According to WC, scheelite-type sodium perrhenate (+3.6% biaxial strain in the (001) plane) has a theoretical smallest direct gap of 3.670 eV.
In experiments on NaO (P-62m), the formation enthalpy is -513.2 kJ/mol for Na2O2 (hexagonal, 298 K). According to GGA-PBEsol, hexagonal NaO (sodium peroxide) (P-62m) has a formation energy of -1.12 eV/atom.
At the GGA-PBEsol level, a sheet of NbMoS4 (+2% uniaxial strain in its plane, at right angles to a shortest lattice vector) shows a density of states within about 0.2 eV of the Fermi level of 0.474 states/eV per atom, an energy relative to the unstrained cell of 3.944 meV/atom and a uniaxial stress, positive in tension of 2.217 N/m.
At the WC level, CaPbF4 (R-3m) shows an elastic Debye temperature of 292.3 K.